crystal & space group & case & functional & remark & result & experiment \\
\hline
PbZrO3 & Pm-3m & on the lattice of PbTiO3 & TPSS & - & bulk modulus 322 GPa & unstrained PbZrO3 (Pbam): bulk modulus 102 GPa \\
Mn$_{2}$NiPdSb$_{2}$ & R3m, rhombohedral & - & PET-OMat-S (machine-learned potential) & without LO-TO splitting & highest zone-center phonon 221 cm-1 & - \\
rock-salt ZrN & Fm$\bar{3}$m, cubic & ε$_{biax}$ = +2.4% in the (001) plane & WC & - & density of states within about 0.2 eV of the Fermi level 0.349 states/eV per atom; mean Fermi velocity 9.682 10⁵ m/s & - \\
SnMoTe$_{4}$ & P2/m, monoclinic & - & MS2 & - & density of states within about 0.2 eV of the Fermi level 0.643 states/eV per atom & - \\
Ni$_{4}$GeSi$_{3}$ & Pm, monoclinic & - & PBEsol & - & formation energy -0.5 eV/atom & - \\
CuTaS$_{3}$ & Pnma, orthorhombic & ε$_{biax}$ = -1% in the (001) plane & SevenNet-0 (machine-learned potential) & - & energy relative to the unstrained cell 0.887 meV/atom; mean in-plane stress, positive in tension -0.698 GPa & - \\
InLiO & P4/mmm, tetragonal & - & PBE & - & density 5.508 g/cm³; mean distance to the nearest neighbour 2.182 Å; lattice constant a 3.029 Å; lattice constant c 4.525 Å; mean distance from the Li site to its 2 nearest neighbours 2.142 Å & - \\
TaNb$_{3}$P$_{4}$ & Imm2, orthorhombic & - & MACE-MPA-0 (machine-learned potential) & - & volume 15 Å³/atom & - \\
Sr$_{2}$TiNbO$_{6}$ & P4/mmm, tetragonal & +3% biaxial strain in (001), no Poisson relaxation & r2SCAN & without LO-TO splitting & highest zone-center phonon 625 cm-1 & - \\
CoFe & P$\bar{1}$, triclinic & - & PBE & - & magnetic moment 2.2 μB/atom & CoFe (CsCl type (B2), Pm-3m): saturation moment per atom 2.35 μB (atomically ordered) \\
Cs4NaLiSb2Cl12 & I4/mmm & -2% uniaxial strain along [001] & PBEsol & - & computed band gap 1.1 eV & - \\
Ru2RhNiAl4 & R-3m & -1% uniaxial strain along [0001] & PET-OMat-S (machine-learned potential) & - & volume 13 Å³/atom & - \\